| Crystal | Theory | Remark | Helper TS energy on nitride [eV] | Nitride etch rate via the additive pathway normalized to the total nitride etch rate | co-reactant-assisted TS energy on oxide [eV] | log10 of the nitride selectivity |
|---|---|---|---|---|---|---|
| HF in the presence of trifluoroacetic acid (TFA) at 200 °C and 3000 Pa | PySCF (B3LYP, small basis) | the pressure is the additive's, beside 1,000 Pa of HF | -0.44 | 0.95 | 0.11 | 3.62 |